{"formula": "initially clean Cu(111) with 6.1 I atoms added per nm²", "case": "recoil ejection of CuI from the surface, CuI kicked as a unit along the outward surface normal, shared ligands included, bound by 9 Cu-Cu and 2 I-Cu bonds, Cu 2.22 Å below the topmost atom, 0.66 nm² supercell, T = 0 K, one 5.973 eV recoil trajectory", "xc": "r2SCAN molecular dynamics", "peak restoring force on the CuI group [eV/Å]": 1.48, "upward displacement of the CuI at maximum restoring force [Å]": 1.75, "polar angle of the CuI flight direction upon escape from the surface [deg]": 57, "in-plane translational energy of CuI on leaving the surface [eV]": 0.34, "rotational and vibrational kinetic energy of CuI on leaving the surface [eV]": 0.02, "lattice kinetic energy as the departing CuI clears the slab [eV]": 0.62}